Simulation summary

Within LDA, cobalt silicide (Co₃Si) in P6₃/mmc, no. 194 is found to have a N(E) within ~0.4 eV of EF of 1.382 states/eV per atom.
A neutral Au vacancy (next to 6 In and 3 Sc) in ScAuIn in P-62m (27-atom cell) was studied in r²SCAN, where its N(E) within ~0.4 eV of EF equals 0.403 states/eV per atom.
titanium tantalum carbide (Ti₄Ta₂C₅) in C2/m, no. 12 was studied in AM05 (remark: doubtful: it includes the strain energy of another functional's geometry), where its ΔEf equals -0.93 eV/atom.
Within MACE-MPA-0 (machine-learned potential), Ti₆SiC₂ in P6̄, no. 174 is found to have a bulk modulus K of 147 GPa.
The (0 0 1) facet of potassium uranium oxide (K₂UO₄) in I4/mmm, no. 139 (t_film = 19.8 Å) was studied in HSEsol, where its electron affinity equals 0.92 eV.
Mg at the Na position in double perovskite NaLa₂RuO₆ (1 in every 4 substituted) was studied in SCAN+rVV10 (remark: not the ground state; doubtful: it includes the strain energy of another functional's geometry), where its substitution energy equals -2.12 eV.
InGa₂NAs₂ in Imm2, no. 44 was studied in LDA, where its N(E) within ~0.4 eV of EF equals 0.102 states/eV per atom.
Within BEEF-vdW, a neutral Cu-on-Rh antisite in RhCu in I41/amd (32-atom cell) is found to have a N(E) within ~0.4 eV of EF of 1.147 states/eV per atom.